Computed values

With r2SCAN meta-GGA, we obtain for Sc6IrPd5 [Cmmm] a nearest neighbours (Sc–Ir) of 2.80 Å and a nearest neighbours (Sc–Pd) of 2.82 Å.